Computed values

AlBN2 (space group P-4m2), +2% biaxial strain in the (001) plane, other dimensions held by r2SCAN => energy relative to the unstrained cell 11.75 meV/atom, mean in-plane stress, positive in tension 11.84 GPa